Calculated properties

(110)-oriented silicon in which every top surface atom carries one H atom, etch step (*Si)(*SiH)2SiH + CF2(g) → (*Si)(*SiH)SiH-CF2-*SiH (CF2 inserting into the Si-Si chain bond), 1.25 nm² surface cell by r2SCAN+rVV10 → ΔZPE‡ (relative to the adsorbed state) 0.04 eV, ZPE correction to the transition-state energy relative to the separated reactants 0.07 eV, ZPE correction to E_ads (before reaction) 0.02 eV, zero-point energy correction to the reaction energy relative to the separated reactants 0.11 eV
SiO2(101) surface in the α-cristobalite phase with a silanol number of 4.9 OH/nm² (single silanols), etch step (*O)3GeF + H2O(g) → (*O)2GeF(OH) + *OH (H2O breaking the Ge-O back bond; Ge in place of the reacting Si atom), 1.63 nm² surface cell by r2SCAN+rVV10 → ΔZPE‡ (relative to the adsorbed state) -0.09 eV, ZPE correction to the transition-state energy relative to the separated reactants 0.01 eV, ZPE correction to E_ads (before reaction) 0.1 eV, zero-point energy correction to the reaction energy relative to the separated reactants 0.10 eV
amorphous Si3N4 with 4.3 × 10¹⁴ F/cm² and 4.3 × 10¹⁴ NH/cm², etch step (*N)2SiF2 + CHF3(g) → (*N)SiF3 + *N(CHF2) (CHF3 breaking the Si-N back bond; once the site has reacted with 1 HF), 1.16 nm² slab cell, reaction at the Si with starting bonds of 1.58 and 1.58 Å to F and 1.72 and 1.74 Å to N, of which the 1.72 Å one is cleaved by r2SCAN+rVV10 (remark: one patch of a glass that a learned potential made; one site of one small amorphous model; the surface is metastable, as it has a lower form) → ΔZPE‡ (relative to the adsorbed state) -0.06 eV, ZPE correction to the transition-state energy relative to the separated reactants -0.05 eV, ZPE correction to E_ads (before reaction) 0.01 eV
otherwise H-covered Si(110), reaction BH3(g) → BH2* + H* (dissociative adsorption) at two bonded surface atoms (bare Ge and bare Ge), 1.25 nm² cell by r2SCAN+rVV10 → ΔZPE‡ (transition state minus adsorbed state) -0.05 eV, zero-point energy correction to the transition-state energy relative to the separated reactants 0.06 eV, ΔZPE_ads before reaction 0.11 eV, ZPE correction to the reaction energy, separated reactants → product 0.07 eV
chlorine-passivated germanium (001) surface with 2×1 periodicity, reaction GeH2(g) + Cl* → GeH2Cl* (insertion in a surface bond) at a surface Ge atom, 2.56 nm² surface cell by r2SCAN+rVV10 → ΔZPE‡ (transition state minus adsorbed state) 0.00 eV, zero-point energy correction to the transition-state energy relative to the separated reactants 0.11 eV, ΔZPE_ads before reaction 0.14 eV, ZPE correction to the reaction energy, separated reactants → product 0.16 eV
hydroxylated α-Al2O3(0001), with 15.3 bridging OH per nm², reaction O-H* + O-TiCl3* → (O)2TiCl2* + HCl (later ligand exchange; following O-H* + TiCl4 → O-TiCl3* + HCl; the grafted Ti is bonded to one O and two OH of the surface), 1.37 nm² cell by r2SCAN+rVV10 → ΔZPE‡ -0.12 eV, zero-point correction to ΔE_rxn, to the separated products -0.15 eV
H-precovered 4H-SiC(0001) surface with bilayer steps, bare only where the reaction needs open sites, reaction SiH2Cl2(g) → SiHCl2* + H* (dissociative adsorption) at two neighbouring atoms of a step's edge (bare C and bare C), 2.62 nm² surface cell by r2SCAN+rVV10 → ΔZPE‡ (transition state minus adsorbed state) -0.09 eV, zero-point energy correction to the transition-state energy relative to the separated reactants -0.09 eV, ΔZPE_ads before reaction 0.01 eV, ZPE correction to the reaction energy, separated reactants → product 0.15 eV
AlN(10-10) fully covered by NH2 on the top Al sites and H on the top N sites, one per site, reaction N-H* + SiMe3(NMe2) → N-SiMe3* + HNMe2 (first ligand exchange), 0.93 nm² surface cell by r2SCAN+rVV10 → ΔZPE‡ (transition state minus adsorbed state) -0.10 eV, zero-point energy correction to the transition-state energy relative to the separated reactants -0.09 eV, ΔZPE_ads before reaction 0.01 eV, change in zero-point energy from the separated reactants to the separated products 0.04 eV